Relaxed structures from a DFT study of interstitial Ag at the Zn core of the 30° Shockley partial in ZnS (F-43m)

They can include metastable forms and reference structures, such as a clean host or a free molecule. Learned potentials proposed many of the starting structures, and made any amorphous part.

The defect in the dipole's cell (AgS288Zn288, charge -1), relaxed in r2SCAN:
577
Lattice="20.4859 -18.6917 0.9476 19.2474 18.6917 -1.1336 0 0 15.2456" pbc="T T T"
Zn 25.912 9.777 -0.567
S 10.462 8.907 -0.518
S 23.709 9.004 -0.476
S 25.905 12.087 -0.508
S 14.912 5.8 -0.386
S 21.546 5.863 -0.396
Zn 17.108 6.585 -0.366
S 17.104 8.926 -0.39
Zn 12.671 9.678 -0.432
Zn 19.302 9.721 -0.405
S 12.697 12.032 -0.417
S 19.319 12.055 -0.376
Zn 14.911 12.805 -0.369
Zn 21.521 12.859 -0.416
S 21.555 15.188 -0.343
Zn 17.174 15.945 -0.299
S 17.452 -0.396 -0.058
Zn 19.612 0.4 -0.08
Zn 12.999 0.323 -0.012
Zn 26.239 0.606 -0.02
S 22.053 -3.47 0.122
Zn 17.58 -2.722 0.109
Zn 24.247 -2.659 0.147
S 15.41 -3.515 0.177
S 26.535 -6.577 0.274
S 13.28 -6.651 0.353
Zn 28.742 -5.793 0.395
S 28.73 -3.405 0.38
Zn 11.046 -2.733 0.39
Zn 8.868 -5.836 0.541
S 8.849 -3.539 0.635
S 35.444 -3.543 0.646
Zn 30.971 -2.678 0.589
Zn 4.521 -2.699 0.735
S 4.581 -0.366 0.846
S 37.761 -0.405 0.751
S 30.95 -0.325 0.76
Zn 35.585 0.382 0.793
Zn 2.419 0.42 0.911
Zn 9.139 0.306 0.961
S 35.733 2.715 0.963
Zn 4.83 3.523 1.095
Zn 31.399 3.553 1.065
S 31.428 5.868 1.147
Zn 28.704 0.575 1.161
S 9.325 2.673 1.225
S 29.18 2.838 1.219
Zn 7.12 6.596 1.268
Zn 27.03 6.714 1.294
S 27.018 9.017 1.334
Zn 24.868 3.645 1.41
S 11.563 5.752 1.433
S 24.837 5.946 1.419
Zn 22.607 9.76 1.447
Zn 24.82 12.877 1.412
Zn 11.574 3.365 1.473
S 18.241 5.832 1.546
Zn 13.765 6.543 1.507
Zn 20.429 6.626 1.514
S 13.779 8.901 1.478
S 20.413 8.956 1.499
Zn 15.983 9.688 1.512
S 16.01 12.032 1.534
S 22.613 12.082 1.484
Zn 18.217 12.827 1.533
S 16.119 2.709 1.614
S 22.731 2.767 1.585
Zn 18.298 3.496 1.625
S 18.263 15.164 1.599
Zn 20.473 15.972 1.571
Zn 22.912 0.445 1.734
S 20.761 -0.376 1.837
Zn 16.322 0.377 1.832
S 14.178 -0.413 1.898
S 23.079 -15.934 2.023
S 18.725 -3.491 2.022
Zn 20.912 -2.709 2.012
Zn 18.689 -15.167 2.05
S 18.759 -12.833 2.121
S 25.371 -12.821 2.126
Zn 20.966 -12.038 2.102
S 20.998 -9.697 2.127
Zn 23.205 -8.912 2.142
S 23.223 -6.563 2.115
Zn 18.765 -5.821 2.102
S 25.464 -3.41 2.08
Zn 14.276 -2.73 2.077
Zn 14.387 -12.058 2.194
S 14.396 -9.742 2.238
S 27.624 -9.733 2.22
Zn 16.587 -8.938 2.164
S 16.577 -6.614 2.151
Zn 25.431 -5.78 2.167
Zn 29.844 -8.989 2.32
S 29.857 -6.624 2.301
Zn 12.173 -5.868 2.266
S 12.139 -3.581 2.26
Zn 9.983 -8.929 2.372
S 9.966 -6.626 2.432
Zn 32.073 -5.864 2.423
Zn 27.723 -2.8 2.405
Zn 26.231 0.612 2.365
S 32.106 -3.508 2.473
Zn 34.34 -2.752 2.546
S 5.585 -3.498 2.628
Zn 7.802 -2.693 2.562
S 7.836 -0.386 2.748
S 34.433 -0.409 2.66
Zn 32.236 0.382 2.659
Zn 38.868 0.4 2.664
S 1.31 -0.381 2.806
Zn 5.706 0.41 2.758
S 32.442 2.708 2.947
Zn 34.646 3.504 2.872
S 5.927 2.75 3.001
S 28.126 -0.562 3.07
Zn 8.199 3.434 3.116
Zn 28.143 3.644 3.148
Zn 30.351 6.666 3.07
S 8.218 5.804 3.18
S 28.139 5.937 3.186
S 25.987 2.812 3.314
Zn 10.447 6.532 3.322
Zn 23.729 6.664 3.348
S 10.459 8.9 3.289
S 23.712 8.982 3.348
Zn 25.909 9.773 3.256
S 25.902 12.083 3.309
S 12.765 2.662 3.42
S 14.908 5.803 3.423
S 21.549 5.856 3.423
Zn 17.103 6.587 3.444
S 17.099 8.928 3.42
Zn 12.666 9.678 3.374
Zn 19.297 9.722 3.407
S 12.691 12.034 3.383
S 19.314 12.057 3.435
Zn 14.905 12.809 3.437
Zn 21.517 12.86 3.397
S 19.44 2.727 3.542
Zn 14.95 3.454 3.496
Zn 21.607 3.53 3.483
S 21.552 15.188 3.467
Zn 17.17 15.948 3.508
S 10.936 -0.543 3.703
S 17.466 -0.393 3.75
S 24.157 -0.336 3.663
Zn 19.628 0.4 3.724
Zn 12.996 0.324 3.797
S 19.77 -15.955 3.948
Zn 21.986 -15.159 3.931
S 22.081 -3.459 3.928
Zn 17.582 -2.721 3.915
Zn 24.287 -2.681 3.949
S 22.056 -12.819 4.004
Zn 17.666 -12.053 4.033
Zn 24.273 -12.048 4.03
Zn 19.89 -8.926 4.033
S 19.895 -6.589 4.009
Zn 22.094 -5.804 4.013
S 15.412 -3.515 3.985
S 15.466 -12.86 4.088
S 17.691 -9.722 4.064
S 24.302 -9.7 4.051
Zn 26.519 -8.951 4.118
S 26.539 -6.592 4.087
Zn 15.454 -5.833 4.058
Zn 13.294 -8.961 4.153
S 13.28 -6.655 4.163
Zn 28.782 -5.93 4.25
Zn 11.044 -2.734 4.202
S 11.088 -9.718 4.262
S 28.85 -3.598 4.306
Zn 8.865 -5.838 4.355
S 8.847 -3.541 4.447
S 35.438 -3.538 4.447
Zn 31.059 -2.781 4.432
Zn 4.518 -2.701 4.547
S 37.752 -0.403 4.554
Zn 35.565 0.376 4.583
S 4.579 -0.368 4.658
S 31.334 -0.443 4.655
Zn 2.416 0.418 4.72
Zn 9.136 0.305 4.772
Zn 29.25 0.459 4.81
S 35.721 2.709 4.768
Zn 4.827 3.518 4.906
Zn 31.408 3.535 4.875
S 9.323 2.671 5.037
S 29.208 2.764 5.021
S 31.429 5.85 4.959
Ag 26.067 0.583 5.11
Zn 7.116 6.584 5.08
Zn 27.032 6.678 5.111
S 27.013 8.985 5.148
S 11.56 5.749 5.245
S 24.853 5.857 5.239
Zn 24.815 12.875 5.226
Zn 11.571 3.363 5.284
Zn 24.875 3.542 5.279
Zn 13.76 6.542 5.317
Zn 20.422 6.622 5.326
S 13.774 8.901 5.287
S 20.408 8.953 5.31
Zn 15.977 9.689 5.322
Zn 22.602 9.756 5.257
S 16.004 12.035 5.343
S 22.609 12.078 5.294
Zn 18.211 12.83 5.342
S 16.116 2.707 5.421
S 22.725 2.733 5.402
Zn 18.295 3.494 5.432
S 18.235 5.83 5.355
S 18.258 15.167 5.408
Zn 20.469 15.974 5.381
S 20.774 -0.39 5.638
Zn 16.32 0.374 5.635
Zn 22.934 0.415 5.566
S 14.176 -0.416 5.705
S 23.076 -15.937 5.833
S 18.718 -3.497 5.827
Zn 20.906 -2.724 5.812
Zn 18.68 -15.173 5.857
S 18.755 -12.839 5.931
S 25.367 -12.827 5.936
Zn 20.962 -12.043 5.912
S 20.995 -9.702 5.938
S 23.222 -6.569 5.926
Zn 18.759 -5.828 5.91
S 25.459 -3.417 5.9
Zn 14.272 -2.735 5.886
Zn 14.386 -12.067 6.004
S 14.392 -9.75 6.049
S 27.622 -9.749 6.031
Zn 16.582 -8.943 5.974
Zn 23.203 -8.918 5.953
S 16.571 -6.619 5.961
Zn 25.434 -5.791 5.977
Zn 12.167 -5.877 6.076
S 12.136 -3.589 6.07
Zn 29.852 -9.042 6.152
Zn 9.976 -8.945 6.182
S 29.885 -6.692 6.162
S 9.962 -6.641 6.242
Zn 27.722 -2.785 6.174
Zn 32.094 -5.912 6.256
S 32.154 -3.564 6.338
S 5.582 -3.5 6.44
Zn 34.373 -2.775 6.379
Zn 7.799 -2.695 6.374
S 27.953 -0.436 6.514
S 34.535 -0.434 6.522
Zn 38.86 0.398 6.472
S 1.306 -0.379 6.616
S 7.833 -0.389 6.559
Zn 5.703 0.408 6.569
Zn 32.384 0.382 6.578
Zn 34.663 3.505 6.689
S 5.925 2.747 6.813
S 32.461 2.709 6.772
Zn 8.197 3.429 6.929
Zn 30.336 6.641 6.877
Zn 28.143 3.565 6.963
S 8.216 5.799 6.994
S 28.132 5.87 6.993
Zn 10.448 6.515 7.143
Zn 23.729 6.642 7.145
S 10.466 8.879 7.123
S 23.71 8.963 7.149
Zn 25.906 9.761 7.064
S 25.899 12.071 7.117
S 12.761 2.659 7.231
S 25.993 2.69 7.214
S 14.903 5.8 7.233
S 21.546 5.843 7.227
S 17.093 8.928 7.229
Zn 12.672 9.659 7.198
Zn 19.29 9.724 7.215
S 12.706 12.011 7.22
S 19.309 12.058 7.243
Zn 21.512 12.863 7.204
S 19.432 2.717 7.347
Zn 14.946 3.451 7.305
Zn 21.6 3.516 7.306
Zn 17.097 6.586 7.253
Zn 14.915 12.797 7.26
S 21.548 15.191 7.277
Zn 17.183 15.942 7.331
S 10.934 -0.548 7.512
Zn 19.623 0.391 7.525
S 17.459 -0.401 7.552
S 24.026 -0.403 7.56
Zn 12.994 0.319 7.606
Zn 21.982 -15.164 7.741
S 22.033 -3.494 7.737
Zn 17.574 -2.729 7.723
S 19.764 -15.957 7.757
S 22.053 -12.824 7.814
Zn 17.665 -12.058 7.844
Zn 24.272 -12.054 7.84
Zn 19.881 -8.939 7.844
S 19.875 -6.606 7.819
Zn 22.073 -5.834 7.822
S 15.405 -3.523 7.794
Zn 24.235 -2.748 7.773
S 15.466 -12.862 7.901
S 17.682 -9.729 7.876
S 24.301 -9.707 7.862
Zn 26.52 -8.959 7.926
S 26.536 -6.601 7.898
Zn 15.447 -5.841 7.868
Zn 26.145 0.391 7.902
Zn 13.284 -8.973 7.962
S 13.272 -6.666 7.973
Zn 11.042 -2.739 8.012
S 11.077 -9.74 8.072
Zn 28.769 -5.909 8.05
S 28.823 -3.559 8.087
Zn 8.862 -5.845 8.164
Zn 31.047 -2.796 8.242
S 35.456 -3.552 8.284
S 8.845 -3.548 8.257
Zn 4.516 -2.699 8.358
S 37.785 -0.409 8.386
Zn 35.614 0.378 8.44
S 4.577 -0.367 8.47
S 31.225 -0.442 8.452
Zn 2.413 0.418 8.532
Zn 29.13 0.445 8.485
Zn 9.137 0.303 8.583
S 35.732 2.711 8.589
Zn 4.827 3.518 8.717
Zn 31.409 3.536 8.688
S 9.323 2.669 8.85
S 29.219 2.736 8.844
S 31.423 5.849 8.771
Zn 7.117 6.586 8.891
Zn 27.03 6.66 8.912
S 24.843 5.861 9.042
S 27.013 8.97 8.953
Zn 24.814 12.876 9.032
Zn 11.573 3.358 9.099
Zn 24.86 3.547 9.105
S 11.562 5.743 9.066
Zn 13.763 6.535 9.134
Zn 20.416 6.622 9.128
S 13.779 8.893 9.11
S 20.405 8.953 9.113
Zn 15.981 9.683 9.139
Zn 22.597 9.76 9.051
S 22.607 12.082 9.097
S 16.11 2.702 9.229
S 22.711 2.723 9.218
Zn 18.287 3.49 9.238
S 18.231 5.826 9.161
S 16.012 12.027 9.165
Zn 18.216 12.826 9.159
S 18.265 15.163 9.23
Zn 20.475 15.973 9.197
Zn 16.316 0.369 9.441
Zn 22.876 0.402 9.444
S 14.172 -0.421 9.514
S 20.722 -0.4 9.457
S 23.074 -15.937 9.644
S 18.699 -3.508 9.639
Zn 20.882 -2.731 9.628
Zn 18.689 -15.175 9.673
S 18.754 -12.842 9.744
S 25.368 -12.827 9.748
Zn 20.961 -12.052 9.725
S 20.985 -9.714 9.749
S 23.191 -6.599 9.738
Zn 18.748 -5.837 9.722
S 25.366 -3.496 9.711
Zn 14.27 -2.739 9.697
Zn 14.382 -12.069 9.816
S 27.622 -9.745 9.843
Zn 16.576 -8.949 9.785
Zn 23.192 -8.942 9.765
S 16.561 -6.626 9.772
Zn 25.401 -5.846 9.791
S 27.37 -0.397 9.758
S 14.385 -9.754 9.86
Zn 12.165 -5.88 9.886
S 12.134 -3.592 9.88
Zn 27.578 -2.75 9.875
Zn 9.972 -8.95 9.99
Zn 29.847 -9.021 9.965
S 29.874 -6.664 9.968
S 9.959 -6.646 10.051
Zn 32.091 -5.905 10.071
S 32.141 -3.552 10.154
S 5.582 -3.5 10.248
Zn 34.363 -2.77 10.193
Zn 7.8 -2.696 10.183
S 34.48 -0.424 10.328
Zn 38.875 0.399 10.302
S 1.316 -0.38 10.436
S 7.834 -0.389 10.37
Zn 5.705 0.41 10.38
Zn 32.322 0.409 10.362
Zn 34.667 3.51 10.504
S 32.459 2.725 10.589
S 5.926 2.75 10.624
Zn 8.199 3.434 10.74
Zn 30.336 6.651 10.688
Zn 28.122 3.568 10.757
S 8.217 5.805 10.806
S 28.135 5.878 10.801
Zn 23.709 6.678 10.931
S 10.462 8.897 10.935
S 23.704 8.993 10.947
Zn 25.907 9.769 10.864
S 25.901 12.079 10.923
S 12.765 2.656 11.045
S 25.97 2.762 11.017
S 14.909 5.796 11.048
S 21.537 5.853 11.03
Zn 10.447 6.529 10.956
S 17.101 8.923 11.043
Zn 12.672 9.669 11.011
Zn 19.298 9.72 11.027
S 12.701 12.024 11.036
Zn 21.518 12.86 11.015
Zn 14.951 3.446 11.12
Zn 21.581 3.526 11.109
Zn 17.104 6.581 11.067
S 19.317 12.054 11.057
Zn 14.913 12.801 11.073
S 21.555 15.189 11.091
Zn 17.178 15.945 11.144
S 19.416 2.72 11.156
S 10.936 -0.547 11.323
Zn 19.595 0.393 11.345
S 17.438 -0.404 11.367
S 23.996 -0.391 11.367
Zn 12.998 0.318 11.42
Zn 17.571 -2.73 11.54
Zn 26.11 0.48 11.493
S 19.771 -15.956 11.575
Zn 21.987 -15.163 11.556
S 22.056 -12.823 11.628
S 19.868 -6.608 11.632
Zn 22.065 -5.833 11.635
S 15.402 -3.523 11.608
S 22.012 -3.495 11.552
Zn 24.206 -2.726 11.585
S 15.467 -12.857 11.712
Zn 17.667 -12.057 11.656
Zn 24.275 -12.053 11.654
S 17.681 -9.729 11.687
S 24.303 -9.706 11.675
Zn 26.522 -8.954 11.741
Zn 19.879 -8.941 11.655
S 26.531 -6.596 11.711
Zn 15.446 -5.841 11.681
Zn 13.284 -8.969 11.774
S 13.271 -6.663 11.785
Zn 28.747 -5.838 11.833
S 28.756 -3.465 11.807
Zn 11.044 -2.738 11.823
S 11.078 -9.731 11.883
Zn 8.864 -5.841 11.974
Zn 30.998 -2.778 12.037
S 8.846 -3.544 12.067
S 35.448 -3.546 12.096
Zn 4.521 -2.699 12.169
S 31.171 -0.413 12.244
S 37.759 -0.405 12.196
Zn 35.578 0.38 12.247
S 4.583 -0.366 12.282
Zn 2.423 0.42 12.348
Zn 9.14 0.305 12.394
S 35.731 2.712 12.402
Zn 4.831 3.522 12.53
Zn 31.439 3.581 12.511
S 31.437 5.885 12.584
Zn 29.234 0.616 12.703
S 9.325 2.672 12.66
S 29.222 2.867 12.693
Zn 7.121 6.596 12.704
Zn 27.023 6.692 12.709
S 24.822 5.946 12.832
S 27.016 9.001 12.757
Zn 24.819 12.878 12.843
Zn 11.575 3.362 12.909
Zn 24.822 3.645 12.856
S 11.565 5.748 12.874
Zn 13.767 6.538 12.945
Zn 20.424 6.625 12.943
S 13.783 8.896 12.919
S 20.411 8.955 12.928
Zn 15.986 9.684 12.949
Zn 22.603 9.763 12.868
S 22.612 12.085 12.912
S 16.115 2.704 13.047
S 22.696 2.75 13.011
S 18.238 5.828 12.977
S 16.015 12.028 12.973
Zn 18.22 12.825 12.969
S 18.267 15.163 13.038
Zn 20.477 15.973 13.007
Zn 18.294 3.492 13.058
Zn 22.866 0.424 13.237
S 14.173 -0.418 13.331
S 20.71 -0.387 13.267
Zn 16.317 0.371 13.264
S 27.319 -0.356 13.36
S 23.08 -15.934 13.458
Zn 18.689 -15.172 13.486
Zn 20.962 -12.048 13.536
S 23.194 -6.59 13.548
Zn 18.755 -5.829 13.537
S 18.706 -3.501 13.456
S 25.364 -3.476 13.513
Zn 14.274 -2.735 13.511
Zn 20.889 -2.715 13.451
S 18.755 -12.839 13.556
S 25.372 -12.822 13.561
Zn 14.397 -12.051 13.628
S 20.988 -9.71 13.561
Zn 16.585 -8.939 13.598
Zn 23.195 -8.933 13.576
S 16.568 -6.617 13.585
Zn 25.4 -5.827 13.601
S 14.394 -9.738 13.672
S 27.624 -9.732 13.657
Zn 12.17 -5.873 13.699
S 12.136 -3.586 13.693
Zn 27.566 -2.719 13.659
Zn 29.84 -8.98 13.767
Zn 9.978 -8.936 13.801
S 29.853 -6.61 13.757
S 9.964 -6.633 13.863
Zn 32.076 -5.871 13.877
S 32.103 -3.516 13.953
Zn 34.339 -2.764 13.997
Zn 7.803 -2.693 13.995
S 5.586 -3.498 14.06
S 34.443 -0.418 14.138
Zn 38.871 0.401 14.104
S 1.313 -0.38 14.243
S 7.838 -0.387 14.182
Zn 5.708 0.412 14.193
Zn 32.278 0.396 14.214
Zn 34.665 3.515 14.316
S 32.461 2.724 14.399
S 5.929 2.752 14.437
Zn 30.349 6.68 14.505
Zn 8.201 3.437 14.551
Zn 28.075 3.677 14.607
S 8.219 5.808 14.616
S 28.135 5.967 14.614
S 25.924 2.9 14.723
Zn 10.448 6.537 14.759
Zn 23.719 6.69 14.759
S 12.767 2.661 14.857
Zn 14.953 3.451 14.933
Zn 21.6 3.535 14.919
S 19.432 2.728 14.977
S 10.938 -0.542 15.137
S 24.046 -0.339 15.109
S 19.773 -15.954 15.385
Zn 21.989 -15.158 15.367
S 22.058 -12.818 15.439
S 19.885 -6.594 15.444
Zn 22.083 -5.809 15.449
S 15.471 -12.852 15.524
Zn 17.67 -12.051 15.468
Zn 24.277 -12.044 15.466
S 17.689 -9.721 15.499
S 24.307 -9.695 15.487
Zn 19.887 -8.928 15.468
Zn 15.455 -5.832 15.495
Zn 13.296 -8.955 15.588
Zn 26.524 -8.938 15.554
S 11.088 -9.706 15.696
